Simulation summary

r2SCAN with HSE06 band edges run on GeSi3 (space group P-4m2), Fe at the Si position, at the 2g position of the ordered alloy, a site surrounded by 2 Si and 2 Ge atoms at 2.38 Å on average, under growth where the defect forms most readily, with Fe and Si chemical potentials of -0.84 and 0 eV relative to their elemental values (remark: not checked against measurements) finished: formation energy (charge 0, Fermi level at VBM) = 3.26 eV, formation energy (charge -1, Fermi level at VBM) = 3.78 eV, formation energy for E_F in the middle of the band gap = 3.26 eV
DFT-HSE06 run on vacancy of Te beside a vacancy of Te across the layer in free-standing monolayer 2H-WTe2 (remark: the defect holds the carrier little better than the perfect sheet does; such values missed their lab check) finished: (−/2−) level relative to the valence band maximum = 1.80 eV, (−/2−) level's depth below the conduction band minimum = -0.28 eV, absolute (-1/-2) transition level (vacuum level = 0) = -3.19 eV
transition-state theory on optB88-vdW//r2SCAN+rVV10 run on Si(100) (2×1) reconstructed surface with every dimer atom capped by one H, reaction Si-H* + Hf(MeCp)2Me2 → Si-Hf(MeCp)2Me* + CH4 (Hf(MeCp)2Me2 = dimethylbis(methylcyclopentadienyl)hafnium), supercell area 1.18 nm², p_gas = 10 Pa (remark: r2SCAN+rVV10 missed its lab check on sticking probabilities; crowded by its periodic images) finished: log10(r_net / s⁻¹) per site at 150 °C, competing reactions neglected = -6.0, log10(r_net / s⁻¹) per site at 250 °C, competing reactions neglected = -5.2, log10(r_net / s⁻¹) per site at 350 °C, competing reactions neglected = -4.7, log10(r_net / s⁻¹) per site at 450 °C, competing reactions neglected = -4.3
scalar-relativistic LDA run on pair of neutral Fe and Ta atoms in vacuum, ΔE = E_pair − ΣE_atom, lowest electronic state identified (remark: not checked against measurements) finished: energy relative to the separated atoms at R = 0.7 Å = 667.1 eV, energy relative to the separated atoms at R = 0.8 Å = 365.2 eV, energy relative to the separated atoms at R = 0.9 Å = 204.5 eV
ωB97M-V//ωB97X-D3(BJ) run on the gas-phase ion-pair formation e⁻ + TaCl(NH2) → Ta(NH2)⁺ + Cl⁻ + e⁻ (remark: not checked against measurements; a ground state's spin is unsure; spin-contaminated) finished: thermochemical onset at 0 K = 8.44 eV
LAK with a full core hole on r2SCAN geometries run on amorphous mixed oxide of indium, gallium and zinc in the atomic proportions 1:2:1, O atom (of a hydroxyl; neighbours Zn at 2.02 Å (which has 5 O), Zn at 2.19 Å (4 O), In at 2.21 Å (5 O); H at 0.978 Å; 0.98 Å from the defect) at interstitial H (charge +1; as a hydroxyl; nearest metals Zn at 2.3 Å, Ga at 2.5 Å, In at 2.7 Å, Zn at 2.8 Å and Ga at 3.0 Å), broadened by 1 eV, energy scale aligned to the experimental peak of ZnO (remark: not checked against measurements; a learned potential made the glass; includes a lasting rearrangement of the glass) finished: O K-edge XANES peak height (absolute cross section, peak 1 of 2) = 1.19 Mb, O K-edge XANES peak height (absolute cross section, 2nd of 2 peaks) = 0.47 Mb
HSE06 ΔSCF on r2SCAN geometries run on a-GaZnO (Ga:Zn = 5:1), Ga atom (neighbours O at 1.94, 1.94, 1.97 and 2.11 Å; H at 1.55 Å; nearest metal Ga at 2.88 Å; 1.55 Å from the defect) at interstitial H (charge -1; as H on metal; nearest metals Ga at 1.6 Å, Ga at 2.4 Å, Ga at 2.9 Å, Ga at 3.0 Å and Zn at 3.1 Å) (remark: not checked against measurements; a learned potential made the glass; usually not the lowest form at this charge; without the cell's charged background, about 0.2 eV higher per unit of positive charge) finished: E_B(Ga 2p) − ⟨E_B(Ga 2p, defect-free film)⟩ = -0.31 eV
ωB97M-V//ωB97X-D3(BJ) run on dipolar dissociation (DD) channel e⁻ + WF3(OH) → [OH]⁻ + [WF3]⁺ + e⁻ (gas phase) (remark: not checked against measurements; a ground state's spin is unsure; spin-contaminated) finished: thermochemical onset at 0 K = 11.30 eV
LAK on r2SCAN geometries run on amorphous In-Ga-Zn oxide (In:Ga:Zn = 2:1:3), O atom (bonded to 1 Ga and 2 Zn; to 1 In, 1 Ga and 1 Zn without the defect; 2.42 Å from the defect) at interstitial H (charge -1; as H on metal; nearest metals In at 1.7 Å, Ga at 2.6 Å, Zn at 2.7 Å, Ga at 2.8 Å and Zn at 3.1 Å) (remark: such values missed their lab check; a learned potential made the glass; usually not the lowest form at this charge; includes a lasting rearrangement of the glass) finished: C_Q(¹⁷O) = 4.26 MHz
DFT-r2SCAN run on the Σ3 (112)[1-10] symmetric tilt grain boundary in fcc Cu (remark: not checked against measurements) finished: work of separation, W_sep = 2.94 J/m²
PBE0-D3(BJ) run on gaseous MoF5(NCO) finished: r(Mo-F) between the central atom and the ligand = 1.827 Å, r(Mo-N) between the central atom and the ligand = 1.910 Å, q_IAO of the central Mo = 2.24 e, net Bader charge on the Mo center = 3.22 e
r2SCAN+rVV10 run on short-circuited ZrN(111)/Pca2_1-ZrO2(001)/ZrN(111) heterostructure with each electrode terminated by its Zr plane, film of 8 cation layers, rocksalt ZrN strained to the film lattice, monodomain with sharp interfaces, P relative to cubic fluorite, layers numbered from one interface to the other in the direction of P (remark: not checked against measurements; the electrode is strained by up to 6.2%) finished: PDOS of cation plane 7 at the Fermi level = 0.29 per eV per cation, PDOS of cation plane 8 at the Fermi level = 0.43 per eV per cation
r2SCAN-D4//ωB97X-D3(BJ) run on dissociative attachment of an electron to an isolated Zn(O2CH) molecule yielding O2CH⁻ and atomic Zn (remark: not checked against measurements) finished: thermochemical onset at 0 K = -1.10 eV
RPBE//rev-vdW-DF2 run on cyclic fragment cyclo[CH(SiI)CHCHCHCH] adsorbed on Si-terminated WSi2(112) in its tetragonal form (remark: the same calculation in rev-vdW-DF2 missed its lab check) finished: formation energy referenced to gas-phase HI, SiH4, CH4 and H2 = 5.41 eV
PBEsol on HSE06 geometries run on 4H-silicon carbide (space group P63mc), interstitial H atom complexed with Cl at the C position, 4H polytype, charge +1, spin 1/2, on the quasi-cubic site of C, about C1 symmetry, nucleus: Cl with 4 Si at 2.21 to 2.51 Å, part of the defect, 2.51 Å from the atom with the most spin (remark: the sign means little, as η is near 1) finished: C_Q(³⁵Cl) = 14.8 MHz
DFT-PBEsol run on diamond (carbon), interstitial Fe atom, q = -1, spin S = 1/2 (remark: rough, as its spin state depends on the k-points; sensitive to a small gap between the defect's levels) finished: smallest eigenvalue of the on-site force-constant matrix of Fe = 38.0 eV/Å², intermediate principal value of the onsite force-constant tensor Φ_ii of the iron atom = 54.6 eV/Å², largest eigenvalue of the on-site force-constant matrix of Fe = 74.5 eV/Å²